Simulation summary

Calculations on Rb3Ta(O2)4 (I-42m) with r²SCAN shifted to the HSE06 gap yield a lowest photon energy with direct absorption coefficient α_dir ≥ 1 μm⁻¹ of 5.74 eV, a calculated absorption threshold measured from the band-gap energy of 0.28 eV, a lowest photon energy with direct absorption coefficient α_dir ≥ 10 μm⁻¹ of 6.02 eV, an absorption coefficient at 589 nm from direct transitions of 0.00 per μm and a theoretical maximum power conversion efficiency of a 0.5 μm thick solar cell from direct absorption of 0.0 %. Calculations on LiMnO(PO4) (P-1, #2) with r²SCAN+U shifted to the HSE06 gap yield a lowest photon energy with direct absorption coefficient α_dir ≥ 1 μm⁻¹ of 3.01 eV, a calculated absorption threshold measured from the band-gap energy of 0.26 eV, a lowest photon energy with direct absorption coefficient α_dir ≥ 10 μm⁻¹ of 3.96 eV, an absorption coefficient at 589 nm from direct transitions of 0.00 per μm and a theoretical maximum power conversion efficiency of a 0.5 μm thick solar cell from direct absorption of 4.5 %. Calculations on Rb2SrPa2O7 (I4/mmm, #139) with r²SCAN shifted to the HSE06 gap with spin–orbit coupling yield a lowest photon energy with direct absorption coefficient α_dir ≥ 1 μm⁻¹ of 5.14 eV, a calculated absorption threshold measured from the band-gap energy of 0.47 eV, a lowest photon energy with direct absorption coefficient α_dir ≥ 10 μm⁻¹ of 5.94 eV, an absorption coefficient at 589 nm from direct transitions of 0.00 per μm and a theoretical maximum power conversion efficiency of a 0.5 μm thick solar cell from direct absorption of 0.0 %. With r²SCAN+U shifted to the HSE06 gap, we obtain for CsSn2MoF8 (P-1, #2) a lowest photon energy with direct absorption coefficient α_dir ≥ 1 μm⁻¹ of 3.52 eV, a calculated absorption threshold measured from the band-gap energy of 0.16 eV, a lowest photon energy with direct absorption coefficient α_dir ≥ 10 μm⁻¹ of 3.59 eV, an absorption coefficient at 589 nm from direct transitions of 0.00 per μm and a theoretical maximum power conversion efficiency of a 0.5 μm thick solar cell from direct absorption of 1.1 %.